Computed values

compound, system, method, remark, result
"Ru/o-ZrO2/Ru stack in short circuit ((111)-oriented Pca2_1 film, (0001)-oriented metal)", "6 cation planes thick, hcp Ru strained to fit the film, abrupt single-domain model, polarization counted from cubic fluorite, with 1/2 O removed and 1/2 F added for each outermost cation at its top interface, polarized toward the top interface, planes counted from the interface that the polarization points away from", r2SCAN+rVV10, not checked against measurements, out-of-plane polar cation-anion offset in cation plane 1 0.16 Å; out-of-plane polar cation-anion offset in cation plane 2 0.19 Å; out-of-plane polar cation-anion offset in cation plane 3 0.18 Å; out-of-plane polar cation-anion offset in cation plane 4 0.18 Å; out-of-plane polar cation-anion offset in cation plane 5 0.18 Å
polar o-phase (Pca21) Hf0.5Zr0.5O2(001) with RuAl(110) top and bottom contacts shorted together, "8 cation planes thick, ordered alloy, CsCl-type RuAl strained to fit the film, abrupt single-domain model, polarization counted from cubic fluorite, with 1/2 O added and 1/2 H added for each outermost cation at its top interface, polarized away from the top interface, planes counted from the interface that the polarization points away from", r2SCAN+rVV10, not checked against measurements, out-of-plane polar cation-anion offset in cation plane 1 0.31 Å; out-of-plane polar cation-anion offset in cation plane 2 0.28 Å; out-of-plane polar cation-anion offset in cation plane 3 0.29 Å; out-of-plane polar cation-anion offset in cation plane 4 0.29 Å; out-of-plane polar cation-anion offset in cation plane 5 0.30 Å; out-of-plane polar cation-anion offset in cation plane 6 0.30 Å
zero-bias junction of w-Al0.67Sc0.33N(0001) with Ti-terminated TiN(111) on both sides, "8 cation planes thick, ordered alloy with zigzag chains of the rarer cation, rock-salt TiN strained to fit the film, abrupt single-domain model, polarized from bottom to top, with one added N atom in the layer of cation plane 7 from the bottom, one per 55 Å², neutral cell, planes counted from the interface that the polarization points away from", r2SCAN+rVV10, not checked against measurements; the electrode is strained by up to 5.6%; the defect may be spread over several sites, out-of-plane polar cation-anion offset in cation plane 1 0.60 Å; out-of-plane polar cation-anion offset in cation plane 2 0.50 Å; out-of-plane polar cation-anion offset in cation plane 3 0.50 Å; out-of-plane polar cation-anion offset in cation plane 4 0.51 Å; out-of-plane polar cation-anion offset in cation plane 5 0.51 Å; out-of-plane polar cation-anion offset in cation plane 6 0.50 Å
a shorted capacitor of polar (Pca21) Hf0.5Zr0.5O2 (111) between Ir(111) electrodes, "6 cation planes thick, ordered alloy, fcc Ir strained to fit the film, abrupt single-domain model, polarization counted from cubic fluorite, with 1/2 H added for each outermost cation at its top interface, polarized away from the top interface, planes counted from the interface that the polarization points away from", r2SCAN+rVV10, not checked against measurements, out-of-plane polar cation-anion offset in cation plane 1 0.15 Å; out-of-plane polar cation-anion offset in cation plane 2 0.18 Å; out-of-plane polar cation-anion offset in cation plane 3 0.17 Å; out-of-plane polar cation-anion offset in cation plane 4 0.17 Å; out-of-plane polar cation-anion offset in cation plane 5 0.17 Å; out-of-plane polar cation-anion offset in cation plane 6 0.23 Å
zero-bias junction of w-Al0.67Sc0.33N(0001) with Ru-terminated RuAl(001) on both sides, "8 cation planes thick, ordered alloy with zigzag chains of the rarer cation, CsCl-type RuAl strained to fit the film, abrupt single-domain model, polarized from bottom to top, with one N moved from the film's outermost layer into the electrode at the bottom interface, one per 83 Å², neutral cell, planes counted from the interface that the polarization points away from", r2SCAN+rVV10, not checked against measurements; the electrode is strained by up to 5.5%, out-of-plane polar cation-anion offset in cation plane 1 0.41 Å; out-of-plane polar cation-anion offset in cation plane 2 0.48 Å; out-of-plane polar cation-anion offset in cation plane 3 0.48 Å; out-of-plane polar cation-anion offset in cation plane 4 0.48 Å; out-of-plane polar cation-anion offset in cation plane 5 0.48 Å; out-of-plane polar cation-anion offset in cation plane 6 0.48 Å
a shorted capacitor of tetragonal (P4mm) PbZr0.5Ti0.5O3 (001) between Ir(001) electrodes, "17 cation planes thick, ending in PbO, ordered alloy, fcc Ir strained to fit the film, abrupt single-domain model, planes counted from the interface that the polarization points away from", r2SCAN+rVV10, not checked against measurements, out-of-plane polar cation-anion offset in cation plane 1 0.57 Å; out-of-plane polar cation-anion offset in cation plane 2 0.34 Å; out-of-plane polar cation-anion offset in cation plane 3 0.49 Å; out-of-plane polar cation-anion offset in cation plane 4 0.36 Å; out-of-plane polar cation-anion offset in cation plane 5 0.49 Å; out-of-plane polar cation-anion offset in cation plane 6 0.37 Å